Computed values

At the r²SCAN+rVV10 level, the magnesium gallium aluminum telluride MgGaAlTe4 [#82] shows a theoretical density of 4.68 g/cm^3, an energy above the convex hull of competing phases of 0 meV/atom and an atomisation energy per atom of 3.29 eV/atom.
At the DFT (r2SCAN) level, L10 MnPt shows a theoretical density of 14.13 g/cm^3, an energy above the convex hull of competing phases of -172 meV/atom, an atomisation energy per atom of 5.21 eV/atom and a D(E_F) of 0.09 per eV per atom.
At the DFT (r2SCAN) level, the lanthanum tin telluride La2SnTe [#141] shows a theoretical density of 6.16 g/cm^3, an energy above the convex hull of competing phases of -3 meV/atom, an atomisation energy per atom of 4.78 eV/atom and a D(E_F) of 0.16 per eV per atom.
At the DFT (r2SCAN) level, BN [#194] shows a theoretical density of 2.21 g/cm^3 and an atomisation energy per atom of 6.87 eV/atom. Experiment gives it a density of 2.28 g/cm³ (hexagonal) and a cohesive energy of 6.6 eV per atom (hexagonal).
At the DFT (r2SCAN) level, intermetallic ZrAgIn [#216] shows a theoretical density of 7.69 g/cm^3, an energy above the convex hull of competing phases of 135 meV/atom and an atomisation energy per atom of 3.81 eV/atom.
At the r²SCAN+rVV10 level, the sodium aluminum oxide Na7Al3O8 [#2] shows a theoretical density of 2.71 g/cm^3, an energy above the convex hull of competing phases of -10 meV/atom and an atomisation energy per atom of 4.73 eV/atom.
At the DFT (r2SCAN) level, the scandium gallium carbide Sc3GaC [#221] shows a theoretical density of 4.04 g/cm^3, an energy above the convex hull of competing phases of -154 meV/atom, an atomisation energy per atom of 5.29 eV/atom and a D(E_F) of 0.07 per eV per atom.
According to DFT (r2SCAN), the yttrium scandium oxide YScO3 [#62] has a theoretical density of 4.93 g/cm^3, an energy above the convex hull of competing phases of 15 meV/atom and an atomisation energy per atom of 7.17 eV/atom. Experimentally, YScO3 (Pnma) has a density of 4.931 g/cm³ (perovskite, from unit-cell volume).
According to r²SCAN+rVV10, SrMg5P4 [P-3m1] has a theoretical density of 2.63 g/cm^3, an energy above the convex hull of competing phases of 20 meV/atom and an atomisation energy per atom of 3.49 eV/atom.
According to DFT (r2SCAN), the hafnium niobium oxide HfNbO4 [#109] has a theoretical density of 7.54 g/cm^3, an energy above the convex hull of competing phases of 87 meV/atom and an atomisation energy per atom of 7.24 eV/atom.
At the DFT (r2SCAN) level, Ho3CuGeS7 [#173] shows a theoretical density of 5.86 g/cm^3 and an energy above the convex hull of competing phases of -6 meV/atom.
At the r²SCAN+rVV10 level, the rubidium telluride Rb2Te2 [#55] shows a theoretical density of 4.58 g/cm^3, an energy above the convex hull of competing phases of -26 meV/atom and an atomisation energy per atom of 2.70 eV/atom.
At the DFT (r2SCAN) level, intermetallic Ba3Zn8 [#71] shows a theoretical density of 5.57 g/cm^3, an energy above the convex hull of competing phases of 43 meV/atom, an atomisation energy per atom of 1.82 eV/atom and a D(E_F) of 0.69 per eV per atom.
At the DFT (r2SCAN) level, intermetallic CoNi [#227] shows a theoretical density of 9.21 g/cm^3, an energy above the convex hull of competing phases of 43 meV/atom, an atomisation energy per atom of 4.67 eV/atom and a D(E_F) of 0.98 per eV per atom.
According to r²SCAN+rVV10, NaGeSbO5 [#15] has a theoretical density of 5.06 g/cm^3, an energy above the convex hull of competing phases of -8 meV/atom and an atomisation energy per atom of 4.65 eV/atom.
At the DFT (r2SCAN) level, the yttrium cobalt boride Y2Co5B4 [#69] shows a theoretical density of 6.96 g/cm^3, an energy above the convex hull of competing phases of 24 meV/atom, an atomisation energy per atom of 5.60 eV/atom and a D(E_F) of 0.29 per eV per atom.